Computed values

| Formula | System | Theory | Remark | Result |
|---|---|---|---|---|
| hydroxylated MgO(111), with 13.1 bridging OH per nm² | recoil ejection of OH from the surface, outward momentum normal to the surface imparted to the entire OH moiety, attached via 3 O–Mg bonds with its O lying 0.96 Å beneath the topmost atom, 0.91 nm² simulation cell, 0 K | r2SCAN molecular dynamics | not checked against measurements | outward kinetic energy left to the OH once it has escaped (estimated after a recoil of 7.394 eV) 0.61 eV; outward kinetic energy left to the OH once it has escaped (estimated after a recoil of 8.706 eV) 1.83 eV |
| hydroxylated wurtzite ZnO(0001), with 5.6 bridging OH per nm² | recoil ejection of OH from the surface, outward momentum normal to the surface imparted to the entire OH moiety, attached via 3 O–Zn bonds with its O lying 0.96 Å beneath the topmost atom, 1.08 nm² simulation cell, 0 K | r2SCAN molecular dynamics | not checked against measurements | outward kinetic energy left to the OH once it has escaped (estimated after a recoil of 4.499 eV) 0.14 eV; outward kinetic energy left to the OH once it has escaped (estimated after a recoil of 4.823 eV) 0.40 eV; outward kinetic energy left to the OH once it has escaped (estimated after a recoil of 6.323 eV) 1.78 eV |